tricopper silicide [I4/mmm] by r²SCAN => rigidity modulus 66 GPa, Young's modulus 176 GPa
Ga3 Nb1 Ni4 [Im-3m] by PBE => rigidity modulus 45 GPa, Young's modulus 124 GPa
Pd1 Sb2 Ti1 V4 [P-4m2] by r²SCAN => rigidity modulus 58 GPa, Young's modulus 150 GPa
calcium wolframate [P2/c] by r²SCAN => rigidity modulus 36 GPa, Young's modulus 94 GPa; vs expt.: CaWO4 (I41/a): Young's modulus = 96 GPa; CaWO4 (tetragonal, I41/a): shear modulus = 37.23 GPa (293 K, Hill average of measured adiabatic single-crystal elastic constants)
O6 Re1 V1 [P2<sub>1</sub>] by r²SCAN+rVV10 => rigidity modulus 55 GPa, Young's modulus 121 GPa
As1 Cs2 O6 V1 [P2<sub>1</sub>/m] by r²SCAN => rigidity modulus 11.2 GPa, Young's modulus 29 GPa
B6 Eu1 Ta2 [Immm] by r²SCAN => rigidity modulus 162 GPa, Young's modulus 388 GPa
B4 C1 Ti3 [R-3m] by PBE => rigidity modulus 236 GPa, Young's modulus 539 GPa
Li3PaSe4 [P2/c] by r²SCAN+rVV10 => rigidity modulus 20 GPa, Young's modulus 51 GPa
Au1 La1 O3 [Pbcm] by r²SCAN => rigidity modulus 51 GPa, Young's modulus 133 GPa
Pd2ZnAl [P4/mmm] by r²SCAN => rigidity modulus 42 GPa, Young's modulus 115 GPa
Heusler LaCu<sub>2</sub>In by r²SCAN => rigidity modulus 24 GPa, Young's modulus 65 GPa
NbSbO4 [Pna21] by r²SCAN+rVV10 => rigidity modulus 50 GPa, Young's modulus 125 GPa
Ti2Ag3 [I4/mmm], no spin by r²SCAN => rigidity modulus 41 GPa, Young's modulus 110 GPa
ScMg5Au4 [R-3m] by r²SCAN => rigidity modulus 31 GPa, Young's modulus 82 GPa
As1 H2 Na1 O4 [P2<sub>1</sub>/c] by r²SCAN+rVV10 => rigidity modulus 72 GPa, Young's modulus 175 GPa